Calculated properties

Compound; System; Method; Remark; Trap depth Ec − Et (0/2−) [eV]
O interstitial defect in amorphous InGaZnO4, cooling rate = 270 K/ps; at a site where it rests at charge 0 as a peroxide ion, with O bonded to Zn at 2.00 Å, In at 2.09 Å, and O bonded to In at 2.12 Å, Zn at 2.27 Å, Zn at 2.32 Å; DFT-r2SCAN; "a learned potential made the glass; not checked against measurements, and a related check on crystals missed; the RPA puts such levels lower in energy; one site in one model; includes a lasting rearrangement of the glass"; 1.00